Computed values

harmonic transition-state theory on optB88-vdW//rev-vdW-DF2 gives *RuO3(OH) → *RuO4 + *H over Ru(10-11) (remark: the same calculation in rev-vdW-DF2 missed its lab check on barriers; the barrier may be far too high, as the path may not begin at the reactant's lowest pose) a log10 of the reverse reaction rate per site in s⁻¹ at unit coverages and 300 °C of 0.5.
r2SCAN-D4//ωB97X-D3(BJ) predicts that the YBr(NH2) + Br channel of gas-phase YBr2(NH2) dissociation (remark: not checked against measurements) has a bond dissociation energy (BDE) at 0 K of 4.81 eV.
ωB97X-D3(BJ) predicts that gaseous VF5 (name: vanadium pentafluoride) has a shortest center-to-ligand V-F distance of 1.697 Å, a max. central atom-ligand distance d(V-F) of 1.737 Å, a smallest ∠(F–V–F) of 90 degrees and a ∠(F–V–F)_max of 180 degrees.
r2SCAN+rVV10//rev-vdW-DF2 predicts that the decomposition step of surface-bound cyclic C(CH2CH3)(SiCl)CHCHCHCH to cyclic C(CH2CH3)(Si)CHCHCHCH plus adsorbed Cl on Ni/Si-terminated NiSi(111) (remark: not checked against measurements; the surface itself rearranges) has a surface reaction energy ΔE, each adsorbate in its own cell of -0.63 eV.
harmonic transition-state theory on optB88-vdW//rev-vdW-DF2 gives the elementary step CO2* + * → CO* + O* on Mo3Si(110) with Si termination (remark: the same calculation in rev-vdW-DF2 missed its lab check on barriers) a 200 °C forward rate constant, log10(k/s⁻¹) of 10.7, a 300 °C forward rate constant, log10(k/s⁻¹) of 11.3, a 400 °C forward rate constant, log10(k/s⁻¹) of 11.7, a log10 of the reverse reaction rate per site in s⁻¹ at unit coverages and 300 °C of -0.5 and a log10 γ at 300 °C, γ = reaction probability per gas-surface collision of -1.5.
transition-state theory on rev-vdW-DF2//r2SCAN+rVV10 gives the reaction NH3(g) → NH2* + H* (dissociative adsorption) at two bonded surface atoms (bare Ge and bare Ge) on otherwise H-covered Ge(110) (1.36 nm² cell) (remark: r2SCAN+rVV10 missed its lab check on barriers) a log10 of the number of barrier crossings per second per free site from the gas at 1 Torr, 300 °C of -2.4, a log10 of the number of barrier crossings per second per free site from the gas at 1 Torr, 400 °C of -1.8, a log10 of the number of barrier crossings per second per free site from the gas at 1 Torr, 500 °C of -1.3, a log10(k/s⁻¹) from the adsorbed state at 300 °C of 0.2, a log10(k/s⁻¹) from the adsorbed state at 400 °C of 2.1 and a log10(k/s⁻¹) from the adsorbed state at 500 °C of 3.5.
RPBE on rescaled r2SCAN geometries gives a free-standing 1 nm diameter [110] nanowire of CoSi in P213 (46 atoms per repeat, as Co23Si23, 300 K, current along the wire) (remark: not checked against measurements; a lower magnetic state may have been missed) a ballistic conductance G_b with E_F shifted by -0.2 eV of 1.74 G₀, a ballistic conductance G_b with E_F shifted by -0.1 eV of 1.45 G₀, a ballistic conductance G_b with E_F shifted by +0.1 eV of 2.48 G₀ and a ballistic conductance G_b with E_F shifted by +0.2 eV of 2.16 G₀.
r2SCAN+rVV10 predicts that AlMeCl2 adsorbed on bare Co(0001) (coverage 1.19 per nm², reacted: split into AlCH3 (on Co) and 2 × Cl (on Co), 2 Al-Cl bonds opened) has a non-local dispersion part of the adsorption energy of -0.56 eV.